Calculated properties

Calculations on the step in which adsorbed CoCl<sub>2</sub> and adsorbed H react to give adsorbed CoCl and adsorbed HCl on Co/Si-terminated CoSi<sub>2</sub>(110) with harmonic transition-state theory on rev-vdW-DF2 (remark: this method missed its lab check on barriers) yield a log10 of the forward rate constant in s⁻¹ (200 °C, per site at unit coverages) of -2.9, a log10 of the forward rate constant in s⁻¹ (300 °C, per site at unit coverages) of 0.3, a log10 of the forward rate constant in s⁻¹ (400 °C, per site at unit coverages) of 2.6 and a log10 of the backward rate constant in s⁻¹ (300 °C, per site at unit coverages) of 0.3.
With r2SCAN meta-GGA, we obtain for an In atom (neighbours O at 2.07, 2.07, 2.13, 2.16 and 2.42 Å; nearest metal In at 3.31 Å; 2.84 Å from the defect) at interstitial H (charge +1; as a hydroxyl; nearest metals In at 2.7 Å, In at 2.7 Å, In at 2.8 Å, In at 3.0 Å and In at 3.1 Å) in a-In–Ga–Zn–O with cation ratio In:Ga:Zn = 4:1:1 (remark: such values missed their lab check, which had only other elements; a learned potential made the glass; the structure isn't a minimum in HSE06; includes a lasting rearrangement of the glass) a quadrupole coupling C_Q of ¹¹⁵In of 206 MHz and a field-gradient asymmetry η of 0.87.
Calculations on Ga/Sc co-doped Hf<sub>0.5</sub>Zr<sub>0.5</sub>O<sub>2</sub> (3.12/3.12 cat.%, antipolar o-phase, Pbca) with 1.56% of its O sites vacant for charge balance (fully relaxed Hf<sub>15</sub>Zr<sub>15</sub>GaScO<sub>63</sub> supercell, one special quasi-random structure) with HSE06 on r²SCAN+rVV10 geometries (remark: not checked against measurements) yield an energy relative to the polar Pca21 phase of -6.3 meV per formula unit.
Calculations on Si–O bond scission in aqueous Si(OSiH<sub>3</sub>)<sub>2</sub>(OH)-OSiH<sub>3</sub>, a molecular model of SiO<sub>2</sub>, by H2O with the aid of H<sub>2</sub>SO<sub>4</sub> (3 additional explicit water molecules, 1 M preassociated etchant, associative pathway) with PBE0-D3(BJ)/SMD//B3LYP-D4 (remark: this method missed its lab check; in ωB97M-V/SMD it lies below a neighboring minimum, so is no barrier from that side) yield a Gibbs energy of the second transition state relative to the separated reactants (H transfer, 25 °C) of 67.8 kJ/mol.
Calculations on the gas-phase dissociative electron attachment e⁻ + SnMe2(NH2) → SnMe(NH2) + CH3⁻ with PBE0-D3(BJ)//ωB97X-D3(BJ) (remark: not checked against measurements) yield a thermochemical threshold energy at 0 K of 1.34 eV.
With HSE06 on r²SCAN+rVV10 geometries, we obtain for La,Y-codoped m-ZrO<sub>2</sub> (P21/c), 3.12% La and 3.12% Y per cation site, compensating V_O on 1.56% of O sites (fully relaxed Zr<sub>30</sub>LaYO<sub>63</sub> supercell, one special quasi-random structure) (remark: not checked against measurements) an energy relative to the polar Pca21 phase of -44.6 meV per formula unit.
With PBEsol on HSE06 geometries, we obtain for a nearest-neighbor V<sub>P</sub>–V<sub>In</sub> pair in zinc-blende indium phosphide (No. 216) (charge +1, spin 1/2, about Cs symmetry, nucleus: P with 4 In at 2.56 Å, 4.09 Å from the atom with the most spin, mean of 2 alike) a net spin on the atom (in its Voronoi cell) of 0.048 electrons.
Calculations on an O vacancy in amorphous InGaZnO4 of low density (4.75 g/cm³) with HSE06 hybrid DFT (remark: a learned potential made the glass; not checked against measurements) yield a standard deviation over samples of the long-range migration barrier from the deepest site (charge +2) of 0.13 eV.
Calculations on the reaction HF(g) → HF(surface, split or whole) on Si<sub>0.5</sub>Ge<sub>0.5</sub>(100)-(2×1), with one H on each dimer atom, after adsorbing 0.8 HF per nm² (1.23 nm² surface cell) with HSE06//r²SCAN+rVV10 (remark: r2SCAN+rVV10 missed its lab check on metals; a rebuilt layer, which a real surface needn't reach; one random arrangement of the alloy) yield a mean reaction energy (from zero up to this coverage) of -0.90 eV.
With LAK on r²SCAN geometries, we obtain for a Ga atom (bonded to 5 O; 3.72 Å from the defect) at interstitial H (charge -1; as a hydroxyl; nearest metals Ga at 2.4 Å, Ga at 2.7 Å, In at 2.7 Å, Ga at 2.9 Å and Ga at 3.6 Å) in amorphous oxide of In and Ga in the atomic ratio 1:5 (remark: such values missed their lab check; a learned potential made the glass; metals trap two of the electrons, and in HSE06 such forms are almost never as stable as charge +1; includes a lasting rearrangement of the glass) a quadrupole coupling C_Q of ⁷¹Ga of 20.9 MHz.
Calculations on the gas-phase reaction Pt(vtms)(CO)3 → Pt(vtms)(CO)2 + CO (vtms: vinyltrimethylsilane) with ωB97M(2)//PBE0-D3(BJ) (remark: not checked against measurements) yield a bond dissociation enthalpy at 298 K of 15.0 kJ/mol.
With r2SCAN meta-GGA, we obtain for decohesion at a (111) layer of arsenic atoms substituting for aluminum in aluminum (Al) (No. 225) (3.63 As atoms/nm² (1 per 4 primitive surface cells), charge-neutral supercell, cleaved between atomic layers 2.30 Å apart) a traction (at a rigid opening of 2.2 Å) of 2.25 GPa.
With CCSD(T)//ωB97X-D3(BJ), we obtain for the gas-phase dissociative electron attachment e⁻ + SiMeEt → SiEt⁻ + CH3 (remark: not checked against measurements) a thermochemical threshold energy at 0 K of 2.24 eV.
Calculations on an F atom (bonded to C; one of 3 alike) of intact adsorbed CF3COOH on clean NiSi(010) surface (indexed in Pnma with b as the shortest axis) (adsorbate coverage of 0.89 per nm²) with PBEsol ΔSCF on r²SCAN+rVV10 geometries (remark: its lab check passed, but had no case like this; the thin slab distorts; the surface is metastable, as it has a lower form; at best metastable, as a reacted form is lower) yield a core-level F 1s binding energy (from the Fermi level, calibrated to one measured line) of 687.69 eV.
With r2SCAN meta-GGA, we obtain for a missing nitrogen atom near the interface of Al<sub>0.25</sub>Ga<sub>0.75</sub>N coherently grown on GaN(0001) (in GaN, 0.9 Å from interface 2 (GaN (000-1), N face, against Al<sub>0.25</sub>Ga<sub>0.75</sub>N), 1 Al + 3 Ga neighbours) (remark: one site in one model; shallow levels aren't counted) a stable charge across the gap of GaN of 1 e.
With transition-state theory with Eckart tunneling on ωB97M-V//ωB97X-D3(BJ), we obtain for the gas-phase protolysis Ru(dmpd)2 + HCOOH → Ru(HCOO)(dmpd) + Hdmpd (Hdmpd: 2,4-dimethyl-1,3-pentadiene, dmpd: 2,4-dimethylpentadienyl) (remark: this method missed its lab check on rates; part of the path wasn't followed, so the barrier may be higher) a log10 of the rate constant in cm³ molecule⁻¹ s⁻¹ (100 °C, high-pressure limit) of -20.6, a log10 of the rate constant in cm³ molecule⁻¹ s⁻¹ (200 °C, high-pressure limit) of -19.4, a log10 of the rate constant in cm³ molecule⁻¹ s⁻¹ (300 °C, high-pressure limit) of -18.6 and a log10 of the rate constant in cm³ molecule⁻¹ s⁻¹ (400 °C, high-pressure limit) of -18.0.